Simulation summary

At the r²SCAN level, the 193Ir Mössbauer spectrum of TiTa2Ir [Ama2] shows an isomer shift (IS) at the Ir site relative to Ir metal of 1.64 mm/s.
According to r2SCAN + spin-orbit coupling, barium lanthanum silver sulfide (BaLaAgS$_{3}$) [No. 12] has a spin splitting of the valence band of 0.00 meV, a spin-splitting parameter α of the valence band of 0.00 eV Å, a conduction-band spin splitting Δ$_{c}$ of 0.00 meV and a linear spin-splitting coefficient of the conduction band of 0.00 eV Å.
According to r²SCAN, intermetallic Ru$_{2}$NbGa [No. 123] has a n(Ga 4p) per atom summed over filled states of 2.1 and a Ga 4p-band center vs. E$_{F}$ (occupied states) of -4.26 eV.
According to HSE, ZrSiTe$_{4}$ [No. 36] has a calculated smallest direct band-gap energy E$_{g}$,dir of 0.89 eV, a calculated band gap including spin-orbit coupling of 0.73 eV and a calculated direct band gap with SOC of 0.80 eV.
At the r2SCAN+rVV10 level, C$_{8}$H$_{14}$F$_{2}$O$_{5}$ [No. 2] shows a NN H–O separation of 0.98 angstrom, a NN C–H separation of 1.09 angstrom, a NN C–F separation of 1.36 angstrom and a NN C–O separation of 1.37 angstrom.
According to r²SCAN, La2RhPt3As4 [P-4m2] has a density of electronic states at ε$_{F}$ of 0.37 per eV per atom.
According to r²SCAN, palladium platinum boride (PdPt$_{2}$B) [No. 63] has a resistivity–mean free path product along the worst axis of 13.9 ×10⁻¹⁶ Ω m².
According to r2SCAN+rVV10, calcium carbide (CaC) [No. 12] has a Re(ε) at 633 nm of -1.8 and an imaginary relative permittivity (2nk) at 633 nm of 4.0.
According to r2SCAN+U, Pr2Cu2O5 [Pbam] has a n(Pr 5d) per atom summed over filled states of 1.2, a VBM-referenced center of mass of the occupied Pr 5d partial DOS of -3.14 eV, a n(Cu 3d) per atom summed over filled states of 9.2, a VBM-referenced center of mass of the occupied Cu 3d partial DOS of -3.61 eV, a n(O 2p) per atom summed over filled states of 5.0 and a VBM-referenced center of mass of the occupied O 2p partial DOS of -2.70 eV.
According to r²SCAN, Ta$_{4}$BS$_{5}$ [No. 12] has an optical absorption per unit volume of a small spherical particle in water between 400 and 700 nm of 12 μm²/μm³ and an optical absorption per unit volume of a small spherical particle in water between 700 and 1350 nm of 4.1 μm²/μm³.
According to r²SCAN, tetragonal Mn2NiGa [I-4m2] has an interband imaginary permittivity ε″ at 0.5 eV of 38, an interband imaginary permittivity ε″ at 0.75 eV of 27, an interband imaginary permittivity ε″ at 1 eV of 28, an interband imaginary permittivity ε″ at 1.25 eV of 26, an interband imaginary permittivity ε″ at 1.5 eV of 27 and an interband imaginary permittivity ε″ at 2 eV of 22.
At the r2SCAN+rVV10 level, C6H15BrN2O4 [P21] shows an effective mass of electrons of 13.00 mₑ.
At the r2SCAN+rVV10 level, NpS$_{2}$I$_{2}$ [No. 12] shows a VBM-referenced center of mass of the occupied I 5p partial DOS of -1.75 eV.
At the r²SCAN level, sodium cerium titanium sulfide (Na$_{3}$Ce$_{2}$TiS$_{6}$) [No. 12] shows a m$_{e}$* at 12° from a of 2.7 mₑ, an electron effective mass in a direction tilted 12 degrees from the perpendicular to the ab plane of 4.0 mₑ and a m$_{e}$*[010] of 5.8 mₑ.
At the r²SCAN level, Y$_{2}$W$_{2}$Ge$_{2}$C [No. 12] shows a n(Y 4d) per atom summed over filled states of 2.1, a n(W 5d) per atom summed over filled states of 5.0, a W 5d-band center vs. E$_{F}$ (occupied states) of -2.96 eV, a n(Ge 4s) per atom summed over filled states of 1.3, a Ge 4s-band center vs. E$_{F}$ (occupied states) of -9.58 eV and a n(Ge 4p) per atom summed over filled states of 3.0.
According to r2SCAN+U, thallium iron neptunium oxide (TlFeNpO$_{6}$) [No. 163] has a magnetic moment per atom of 0.00 μB per atom.